Simulation summary

According to PBE, ZnMg5Se6 (space group Cmmm, #65) (remark: doubtful) has an average electron effective mass of 0.21 mₑ.
At the LDA level, SnSiO4 (space group P21/c) (+2% uniaxial strain along [100]) shows an average electron effective mass of 0.30 mₑ.
At the LDA level, half-Heusler SnPdHf shows an average electron effective mass of 0.50 mₑ.
At the PBE level, MnGeO4 (space group Cmmm) (+2% biaxial strain in the (001) plane) shows an average electron effective mass of 0.41 mₑ.
At the r2SCAN level, CoBe3O4 (space group I-42m, #121) shows an average electron effective mass of 1.08 mₑ.
According to PBE, ordered Ge1.5Si1.5N4 (space group R-3m, #166) has an average electron effective mass of 0.33 mₑ.
At the r²SCAN+D3(BJ) level, SnMgO2 (space group Imma, #74) (-3.6% uniaxial strain along [010], other dimensions held) (remark: doubtful) shows an average electron effective mass of 0.92 mₑ.
At the optB88-vdW level, HfSc2SrO6 (space group Imm2, #44) (at 16 GPa) shows an average electron effective mass of 1.30 mₑ.
At the PBE level, InScY6N8 (space group C2/m, #12) (+2.25% uniaxial strain along [001]) shows an average electron effective mass of 0.26 mₑ.
At the r2SCAN level, Sr2HfTiO6 (space group Amm2) shows an average electron effective mass of 1.93 mₑ.
According to r2SCAN, Ruddlesden–Popper Ti2Sr3O7 (space group I4/mmm, #139) (+2% biaxial strain in the (001) plane) has an average electron effective mass of 0.68 mₑ.
At the revTPSS level, yttrium niobate (YNbO4) (space group P-4m2, #115) (at 2 GPa) (remark: doubtful) shows an average electron effective mass of 0.59 mₑ.